DFT results

TbRuGa3 in Pm-3m, No. 221, neutral terbium-on-ruthenium antisite, supercell size: 30 atoms, reference: pure elements by r2SCAN (remark: doubtful: it includes the strain energy of another functional's geometry) → formation energy 3.32 eV
CaYPd$_{6}$ in P$\bar{6}$m2, hexagonal, neutral Ca$_{Y}$, relative to the pure elements, supercell of 48 atoms by rev-vdW-DF2 (remark: doubtful: it includes the strain energy of another functional's geometry) → formation energy 1.47 eV